{"compound": "MgTi2C", "space_group": "R3m", "system": "(11-20) surface, 7.7 Å film", "method": "DFT-r2SCAN", "N(E) within ~0.2 eV of EF [states/eV per atom]": 0.790}
{"compound": "ZrNbGa(100) slab", "space_group": "I4/mmm, no. 139", "system": "9.6-Å-thick slab", "method": "DFT-HSE06", "N(E) within ~0.2 eV of EF [states/eV per atom]": 0.754}
{"compound": "AlB2-type ZrB₂(101̄1) slab", "system": "8.6-Å-thick slab", "method": "DFT-PBEsol", "N(E) within ~0.2 eV of EF [states/eV per atom]": 0.254}
{"compound": "Y4Au3Zn", "space_group": "P4/mmm", "system": "(110) surface, 7.5 Å film", "method": "vdW-DF-cx", "remark": "doubtful", "N(E) within ~0.2 eV of EF [states/eV per atom]": 0.817}
{"compound": "Mg2Co3Ga", "space_group": "P63/mmc", "system": "(10-10) surface, 4.2 Å film", "method": "DFT-HSE06", "N(E) within ~0.2 eV of EF [states/eV per atom]": 0.264, "degree of spin polarisation around EF [%]": 40.25, "maximum spin magnetic moment on a single atom [μ_B]": 1.967}
{"compound": "Ti₄FeNi", "system": "(110) slab, roughly 8 Å in thickness, outermost Fe sites occupied by Co", "method": "DFT-PBEsol", "N(E) within ~0.2 eV of EF [states/eV per atom]": 1.173}
{"compound": "Mg₆AuGa", "space_group": "I4/mmm, no. 139", "method": "r²SCAN+D3(BJ)", "N(E) within ~0.2 eV of EF [states/eV per atom]": 0.325}
{"compound": "MgTi2Pt2", "space_group": "P4/mbm", "system": "(101) surface, 9.6 Å film", "method": "r²SCAN+SOC", "remark": "doubtful: the cells may differ in a second way, such as a distortion that only some of them made, so their differences needn't come from the stated change", "N(E) within ~0.2 eV of EF [states/eV per atom]": 0.804}
{"compound": "CaY3", "space_group": "P-6m2", "method": "TM", "N(E) within ~0.2 eV of EF [states/eV per atom]": 1.855, "mean carrier speed at the Fermi energy [10⁵ m/s]": 1.274}
{"compound": "Ti₂ZnN(001) slab", "space_group": "Cmcm, no. 63", "system": "4.1-Å-thick slab", "method": "MS-B86bl", "N(E) within ~0.2 eV of EF [states/eV per atom]": 0.717}
{"compound": "VPd₅Au₂(100) slab", "space_group": "I4/mmm, no. 139", "system": "3.9-Å-thick slab", "method": "DFT-r2SCAN", "N(E) within ~0.2 eV of EF [states/eV per atom]": 0.814}
{"compound": "Sr3Zn3Ga", "space_group": "P-1", "system": "(010) surface, 11.1 Å film", "method": "MS0", "N(E) within ~0.2 eV of EF [states/eV per atom]": 0.681}